Computed values

## CaMnCl5 (space group C2/c)
MACE-MPA-0 (machine-learned potential) results
remark: without LO-TO splitting
highest Γ-point phonon frequency: 319 1/cm

## WCrPt2 (space group Cmmm)
SevenNet-l3i5 (machine-learned potential) results
remark: not the ground state; without LO-TO splitting
highest Γ-point phonon frequency: 240 1/cm

## Pd4CdO8 (space group R-3m)
SevenNet-l3i5 (machine-learned potential) results
remark: without LO-TO splitting
highest Γ-point phonon frequency: 552 1/cm

## tetragonal HfTa$_7$ (space group P4/mmm)
MACE-MPA-0 (machine-learned potential) results
remark: without LO-TO splitting
highest Γ-point phonon frequency: 141 1/cm

## hexagonal LuZnGe (space group P6$_3$/mmc)
DFT (r2SCAN) results
remark: doubtful: it relaxed to a cell whose proportions differ from the given one's by over 8%; without LO-TO splitting
highest Γ-point phonon frequency: 286 1/cm

## AcInOTe2 (space group P4/nmm)
DFT (PBEsol) results
remark: without LO-TO splitting
highest Γ-point phonon frequency: 398 1/cm

## tetragonal ordered Sr$_{0.8}$Ca$_{0.2}$O (space group I4/m)
PBEsol+D3 results
remark: without LO-TO splitting
highest Γ-point phonon frequency: 392 1/cm

## hexagonal Zr$_3$Ir$_2$RhIn$_3$ (space group P$\bar{6}$2m)
DFT (PBEsol) results
remark: without LO-TO splitting
highest Γ-point phonon frequency: 221 1/cm

## orthorhombic RaAg$_2$SiS$_4$ (space group I222)
PET-MAD-S 1.6 (machine-learned potential) results
remark: doubtful: it relaxed to a cell whose proportions differ from the given one's by over 8%; without LO-TO splitting
highest Γ-point phonon frequency: 485 1/cm

## cubic NbRh$_2$ (space group Fd$\bar{3}$m)
PET-OMat-S (machine-learned potential) results
remark: without LO-TO splitting
highest Γ-point phonon frequency: 347 1/cm

## tetragonal B$_7$N$_5$P$_2$ (space group I$\bar{4}$m2)
PET-MAD-S 1.6 (machine-learned potential) results
remark: without LO-TO splitting
highest Γ-point phonon frequency: 1131 1/cm

## rhombohedral IrAuF$_6$ (space group R$\bar{3}$)
MACE-MPA-0 (machine-learned potential) results
remark: without LO-TO splitting
highest Γ-point phonon frequency: 519 1/cm

## rhombohedral CaBi$_2$HfO$_6$ (space group R3)
MACE-MPA-0 (machine-learned potential) results
remark: without LO-TO splitting
highest Γ-point phonon frequency: 617 1/cm

## Sc4Pt2PdNi (space group R-3m)
PET-OMat-S (machine-learned potential) results
remark: without LO-TO splitting
highest Γ-point phonon frequency: 247 1/cm

## tetragonal Pd$_2$CuSn (space group P4/mmm), pressure: 2 GPa
DFT (PBEsol) results
remark: without LO-TO splitting
highest Γ-point phonon frequency: 214 1/cm

## rhombohedral BaCdZn$_2$ (space group R3m)
PET-MAD-S 1.6 (machine-learned potential) results
remark: without LO-TO splitting
highest Γ-point phonon frequency: 159 1/cm

## orthorhombic Pb$_2$HgSeTe$_2$ (space group Imm2)
PET-MAD-S 1.6 (machine-learned potential) results
remark: without LO-TO splitting
highest Γ-point phonon frequency: 110 1/cm

## orthorhombic LaPtAlGe (space group Cmcm)
MACE-MPA-0 (machine-learned potential) results
remark: without LO-TO splitting
highest Γ-point phonon frequency: 282 1/cm

## tetragonal PdCoAu$_6$ (space group I4/mmm)
PET-OMat-S (machine-learned potential) results
remark: without LO-TO splitting
highest Γ-point phonon frequency: 178 1/cm

## Cu2SiTe4 (space group I-42m)
MACE-MPA-0 (machine-learned potential) results
remark: without LO-TO splitting
highest Γ-point phonon frequency: 312 1/cm

## monoclinic Co$_2$NiPd (space group P2$_1$/m)
DFT (PBEsol) results
remark: without LO-TO splitting
highest Γ-point phonon frequency: 281 1/cm

## orthorhombic TiTaCu$_5$Pt (space group Pmm2)
DFT (PBEsol) results
remark: without LO-TO splitting
highest Γ-point phonon frequency: 272 1/cm

## cubic ordered Ge$_{0.5}$Si$_{0.5}$O$_2$ (space group F$\bar{4}$3m)
hybrid DFT (HSE06) results
remark: without LO-TO splitting
highest Γ-point phonon frequency: 1178 1/cm

## monoclinic C$_{12}$H$_6$Se$_6$ (space group C2/c), pressure: 6 GPa
PET-OMat-S+D3(BJ) (machine-learned potential) results
remark: without LO-TO splitting
highest Γ-point phonon frequency: 3191 1/cm

## orthorhombic MnCu$_5$ (space group Cmmm)
DFT (PBEsol) results
remark: without LO-TO splitting
highest Γ-point phonon frequency: 261 1/cm

## orthorhombic VMoCu$_{14}$ (space group Imm2)
PET-OMat-S (machine-learned potential) results
remark: without LO-TO splitting
highest Γ-point phonon frequency: 254 1/cm

## rhombohedral Hf$_2$V$_2$C$_3$N (space group R$\bar{3}$m)
DFT (PBEsol) results
remark: without LO-TO splitting
highest Γ-point phonon frequency: 690 1/cm

## Ir3Co2 (space group Cmmm)
DFT (r2SCAN) results
remark: doubtful; without LO-TO splitting
highest Γ-point phonon frequency: 336 1/cm

## triclinic C$_{18}$H$_{10}$Cl$_2$O$_2$S$_2$ (space group P$\bar{1}$), uniaxial [100] strain of -1.2%
r²SCAN+D3(BJ) results
remark: without LO-TO splitting
highest Γ-point phonon frequency: 3213 1/cm

## monoclinic Hg$_5$ZnS$_4$TeSe (space group Pm)
Stillinger-Weber (force field) results
remark: without LO-TO splitting
highest Γ-point phonon frequency: 413 1/cm

## hexagonal Mg$_3$InN$_3$ (space group P6$_3$/mmc)
DFT (PBEsol) results
remark: without LO-TO splitting
highest Γ-point phonon frequency: 700 1/cm

## orthorhombic BaNb$_6$O$_{16}$ (space group Amm2)
MACE-MPA-0 (machine-learned potential) results
remark: without LO-TO splitting
highest Γ-point phonon frequency: 830 1/cm